When hexagonal AgF (P6₃/mmc, No. 194) is calculated with r2SCAN meta-GGA, the calculated least direct gap is 0.67 eV. Experiment gives AgF (Fm-3m) a smallest direct gap of 4.63 eV (single crystal, direct transition at zone centre).
We ran r2SCAN+rVV10 on monoclinic LaAgSnTe₃ (P2₁/m, No. 11) and found that its gap slope with pressure is -118 meV/GPa, its calculated gap slope with log volume is 4.40 eV, its calculated least direct gap slope with log volume is 4.34 eV and its hydrostatic bulk modulus is 37.3 GPa.
We ran r2SCAN meta-GGA on monoclinic Pt₂Cu₅Au₂ (C2/m, No. 12) and found that its unscreened plasma energy of free electrons is 5.91 eV, its least unscreened plasma energy over polarisations is 5.46 eV, its plasmonic quality −ε1/ε2 at 633 nm is 0.48, its sunlight absorbed by an opaque piece is 33 %, its daylight through a 10 nm film is 26 % and its width of hyperbolic range is 0.00 eV.
When triclinic CsKTi₂Br₈ (P-1, No. 2) is calculated with r2SCAN+U+rVV10 shifted to the HSE06 gap, the refractive index at 589 nm (at 63° from a) is 1.82, the refractive index at 589 nm (at 26° from c) is 1.83 and the refractive index at 589 nm (at 30° from b) is 1.83.
We ran r2SCAN meta-GGA on cubic TiRhPdIn (F-43m, No. 216) and found that its states at the Fermi level is 0.82 per eV per atom.
We ran r2SCAN meta-GGA on orthorhombic Zr₃IrS (Cmcm, No. 63) and found that its reflectance (450 nm) is 45 %, its reflectance (550 nm) is 54 %, its reflectance (633 nm) is 58 % and its reflectance (650 nm) is 58 %.
We ran r2SCAN meta-GGA on La2O2(SeO4) (C2/c) and found that its electron density of states mass is 0.72 m_e, its effective density of conduction states at 300 K is 1.5e+19 per cm³, its distance to the next conduction band is 0.85 eV, its hole mass is 3.6 m_e, its hole density of states mass is 13 m_e and its effective density of valence states at 300 K is 1.2e+21 per cm³.
We ran r2SCAN meta-GGA on rhombohedral La₄InGa₂ (R-3m, No. 166) and found that its interband ε2 (0.5 eV) is 67, its interband ε2 (0.75 eV) is 45, its interband ε2 (1 eV) is 35, its interband ε2 (1.25 eV) is 33, its interband ε2 (1.5 eV) is 27 and its interband ε2 (2 eV) is 20.
When orthorhombic CsInSiO₄ (Imm2, No. 44) is calculated with r2SCAN meta-GGA, the formation energy is -2.37 eV/atom.
We ran r2SCAN meta-GGA on monoclinic Li₃Cd₂PtO₆ (C2/m, No. 12) and found that its states at Fermi level with spin-orbit coupling is 0.51 per eV per atom.
We ran r2SCAN meta-GGA on Ni2CoAl (I4/mmm) and found that its magnetisation is 0.56 T and its spin polarisation at Fermi level is -24 %.
We ran HSE06 hybrid DFT on tetragonal Rb₂CuBr₇ (I4/mmm, No. 139) and found that its calculated least direct gap is 1.10 eV and its calculated band gap with spin-orbit coupling is 1.08 eV.
When monoclinic Cu₅O₄(PO₄)₂ (P2₁/c, No. 14) is calculated with r2SCAN meta-GGA, the mean Bader charge (Cu) is 1.36 e, the mean Bader charge (P) is 3.86 e and the mean Bader charge (O) is -1.21 e.
When orthorhombic Pd₃Au₃Al (Cmmm, No. 65) is calculated with r2SCAN meta-GGA, the interband ε2 (3 eV) is 9.7 and the interband ε2 (5 eV) is 5.7.
We ran r2SCAN meta-GGA on orthorhombic ScRhSi₃ (Cmmm, No. 65) and found that its volume is 16.5 Å³/atom.
We ran r2SCAN shifted to the HSE06 gap on CsTlTiO3 (Cmcm) and found that its refractive index at long wavelengths is 2.00, its electronic permittivity is 4.01, its refractive index at 589 nm is 2.06, its birefringence at long wavelengths is 0.034, its birefringence at 589 nm is 0.036 and its Abbe number is 24.